DFT results

compound & space group & case & functional & remark & result \\
\hline
monoclinic HfO2 & P21/c & In on Hf's site, net spin 1 μB at charge 0 and 0 μB at charge -1 & HISS & the same atoms are lower as another defect; such values missed their lab check & effective phonon energy (charge 0, along the 0/-1 configuration coordinate) 28 meV; relaxation energy (charge -1, from the geometry of charge 0) 1.58 eV; Huang Rhys factor (charge -1, from the geometry of charge 0) 45; effective phonon energy (charge -1, along the 0/-1 configuration coordinate) 31 meV; emission width at 0 K (electron capture at charge 0) 0.60 eV \\
InGaZnO4 & P2/m & interstitial F next to interstitial H, with its cations ordered, net spin 1 μB at charge +1 and 0 μB at charge 0 & r²SCAN & the same atoms are lower as another defect; one charge would lose its carrier to a band; such values missed their lab check & effective phonon energy (charge +1, along the +1/0 configuration coordinate) 19 meV; relaxation energy (charge 0, from the geometry of charge +1) 1.10 eV; Huang Rhys factor (charge 0, from the geometry of charge +1) 36; effective phonon energy (charge 0, along the +1/0 configuration coordinate) 27 meV; emission width at 0 K (electron capture at charge +1) 0.50 eV \\
diamond cubic Si & Fd-3m & Zn on Si's site next to interstitial Li, net spin 1 μB at charge 0 and 0 μB at charge -1 & DD-r²SCAN & such values missed their lab check & effective phonon energy (charge 0, along the 0/-1 configuration coordinate) 22 meV; relaxation energy (charge -1, from the geometry of charge 0) 0.12 eV; Huang Rhys factor (charge -1, from the geometry of charge 0) 4.2; effective phonon energy (charge -1, along the 0/-1 configuration coordinate) 28 meV; emission width at 0 K (electron capture at charge 0) 0.14 eV \\
bixbyite indium oxide & Ia$\bar{3}$ & aluminum substitutional on indium, In site, CN = 6 (O), d$_{avg}$ = 2.19 Å, M = 1 μB (q = +1), 0 μB (q = 0), metastable at q = 0 & DD-r²SCAN & such values missed their lab check & effective phonon energy (charge +1, along the +1/0 configuration coordinate) 31 meV; relaxation energy (charge 0, from the geometry of charge +1) 1.52 eV; Huang Rhys factor (charge 0, from the geometry of charge +1) 37; effective phonon energy (charge 0, along the +1/0 configuration coordinate) 38 meV; emission width at 0 K (electron capture at charge +1) 0.58 eV \\